With DFT (r2SCAN), we obtain for orthorhombic Pd3Au [Cmmm, No. 65] a density of states N(E) averaged over approximately E_F ± 0.2 eV of 1.419 states/eV per atom, a Fermi velocity averaged over the Fermi surface of 2.760 10⁵ m/s, a polycrystalline shear modulus in the Voigt-Reuss-Hill approximation of 37.67 GPa, a modulus of elasticity (Hill average) of 105.5 GPa, a Hill-averaged Poisson ratio of 0.401 and a longitudinal sound velocity v_l (polycrystalline) of 4.071 km/s.
Calculations on tetragonal HfTe [P4/nmm, No. 129] (+3.6% equibiaxial strain in (001)) with HISS yield a computed energy band gap of 0.00 eV.
With N12, we obtain for RuFe2AlC [P4/mmm] (spins up-up-down) a density of states N(E) averaged over approximately E_F ± 0.4 eV of 0.947 states/eV per atom, a spin polarization near E_F of -10.27 % and a largest on-site spin moment of 0.900 Bohr magnetons.
Calculations on Mg3MnO4 [Cmmm] with DFT (r2SCAN) (remark: not the ground state) yield a ΔH_f of -2.68 eV per atom.
With SevenNet-0 (machine-learned potential), we obtain for Cu3IrIn8 [Pm-3m] a volume per atom of 21.8 Å3/atom.
Calculations on tetragonal Mn2CrSi [I4/mmm, No. 139] with DFT (PBEsol) (remark: doubtful) yield a net magnetic moment μ of 0.28 μB per atom.
With DFT (LDA), we obtain for Co2LiSi [Fm-3m] (on the lattice of Co2FeSi) a K_0 of 145 GPa.
With r²SCAN+D4, we obtain for cubic Cs3SbBr6 [Fm-3m, No. 225] a computed direct gap E_g,dir of 3.157 eV.